Simulation summary

[hybrid DFT (HSE06)] m-HfO2, S_{O}-Cu_{i} associate, charge +2, spin 1/2, on the O site with 3 Hf at a mean 2.08 Å, about C1 symmetry, nucleus: O with 1 Cu at 1.91 Å and 3 Hf at 2.16 to 2.20 Å, 1.91 Å from the atom with the most spin: ¹⁷O hyperfine coupling (A_xx + A_yy + A_zz)/3 = -47.6 MHz, A_dip(¹⁷O) (A∥ = A_iso + 2A_dip) = -19.0 MHz, e²qQ/h for ¹⁷O = -3.31 MHz, asymmetry parameter of the electric-field-gradient (EFG) tensor = 0.78, atomic spin population (Voronoi partitioning) = 0.107 electrons, s contribution to the site's PAW-sphere spin magnetisation = 0.006 electrons